[PBEsol on HSE06 geometries] theta-Al2O3 (space group No. 12), H–Mg defect pair (H_i–Mg_Al), charge -1, spin 1/2, on the Al site with 6 O at a mean 1.93 Å, about C1 symmetry, nucleus: H with 1 O at 1.43 Å, part of the defect and with the most spin (remark: this charge is never the stable one): ¹H Fermi contact coupling = 700 MHz, T(¹H) (A∥ = A_iso + 2T) = 11.6 MHz, site spin magnetisation (Voronoi-cell integration) = 0.465 electrons
[PBEsol on HSE06 geometries] AlN, H–Hf defect pair (H_i–Hf_Al), charge +1, spin 1/2, about Cs symmetry, nucleus: H with 2 Al at 2.00 to 2.01 Å, 4 N at 2.04 to 2.29 Å and 1 Hf at 2.08 Å, part of the defect and with the most spin (remark: this charge is never the stable one): ¹H Fermi contact coupling = 876 MHz, T(¹H) (A∥ = A_iso + 2T) = 3.36 MHz, site spin magnetisation (Voronoi-cell integration) = 0.445 electrons
[HSE06] HfZrO4 (space group Pc), Ti on Hf's site next to interstitial H, polar orthorhombic phase, Hf and Zr in alternate (001) planes, charge 0, spin 1/2, about C1 symmetry, nucleus: H with 1 O at 0.97 Å, 1 Ti at 2.30 Å and 1 Zr at 2.44 Å, part of the defect, 2.3 Å from the atom with the most spin: ¹H Fermi contact coupling = 4.48 MHz, T(¹H) (A∥ = A_iso + 2T) = 6.81 MHz, site spin magnetisation (Voronoi-cell integration) = 0.011 electrons, net s-electron spin within the atom's projector augmented-wave sphere = 0.001 electrons
[HSE06] polar orthorhombic HfO2 (space group No. 29), H–F defect pair (H_i–F_O), charge -1, spin 1/2, on the O site with 3 Hf at a mean 2.10 Å, about C1 symmetry, nucleus: H with 3 Hf at 1.98 to 2.19 Å, 1 F at 2.09 Å and 1 O at 2.22 Å, part of the defect, 1.98 Å from the atom with the most spin (remark: this charge is never the stable one; the electron may be partly the host's own): ¹H Fermi contact coupling = -20.8 MHz, T(¹H) (A∥ = A_iso + 2T) = 5.88 MHz, site spin magnetisation (Voronoi-cell integration) = 0.087 electrons, net s-electron spin within the atom's projector augmented-wave sphere = -0.005 electrons, integrated p spin density inside the atomic PAW sphere = 0.002 electrons
[r2SCAN on HSE06 geometries] BN (space group F-43m), S on N's site next to interstitial H, charge +1, spin 1/2, about Cs symmetry, nucleus: H with 1 N at 1.03 Å and 1 B at 1.34 Å, part of the defect, 1.34 Å from the atom with the most spin (remark: this charge is never the stable one): ¹H Fermi contact coupling = -22.9 MHz, T(¹H) (A∥ = A_iso + 2T) = 54.4 MHz, site spin magnetisation (Voronoi-cell integration) = 0.133 electrons
[DD-PBE0 on HSE06 geometries] GaAs, H–Se defect pair (H_i–Se_As), charge +1, spin 1/2, about C3v symmetry, nucleus: H with 1 Ga at 1.69 Å and 1 Se at 1.76 Å, part of the defect, 1.76 Å from the atom with the most spin (remark: this charge is never the stable one): ¹H Fermi contact coupling = 204 MHz, T(¹H) (A∥ = A_iso + 2T) = 13.9 MHz, site spin magnetisation (Voronoi-cell integration) = 0.212 electrons
[PBEsol on HSE06 geometries] 4H-SiC, complex of H at an interstitial site and vanadium incorporated on the Si sublattice, 4H polytype, charge +1, spin 1/2, on the quasi-cubic site of Si, about C1 symmetry, nucleus: H with 1 C at 1.09 Å and 1 V at 1.85 Å, part of the defect, 1.85 Å from the atom with the most spin: ¹H Fermi contact coupling = -3.96 MHz, T(¹H) (A∥ = A_iso + 2T) = 11.5 MHz, site spin magnetisation (Voronoi-cell integration) = 0.030 electrons
[PBEsol on HSE06 geometries] monoclinic ZrO2 (space group P21/c), Nb on Zr's site next to interstitial H, charge +1, spin 1/2, about C1 symmetry, nucleus: H with 1 O at 0.98 Å and 1 Nb at 2.34 Å, part of the defect, 2.34 Å from the atom with the most spin: ¹H Fermi contact coupling = 16.3 MHz, T(¹H) (A∥ = A_iso + 2T) = 4.75 MHz, site spin magnetisation (Voronoi-cell integration) = 0.019 electrons
[r2SCAN on HSE06 geometries] hafnon (HfSiO4), H–Al defect pair (H_i–Al_Si), charge +1, spin 1/2, about C1 symmetry, nucleus: H with 1 O at 0.98 Å and 1 Hf at 2.51 Å, part of the defect, 2.52 Å from the atom with the most spin: ¹H Fermi contact coupling = 0.73 MHz, T(¹H) (A∥ = A_iso + 2T) = 2.93 MHz, site spin magnetisation (Voronoi-cell integration) = 0.000 electrons